Computed values

According to r2SCAN+rVV10, Y3Se2S2 (space group C2/m) has an optical dielectric constant (real part, 633 nm) of 3.0 and an imaginary permittivity ε″ at 633 nm of 0.80.